Computed values

Formula, Space group, Functional, Density of states within about 0.4 eV of the Fermi level [states/eV per atom]
GePdPt, No. 157, PBEsol, 0.229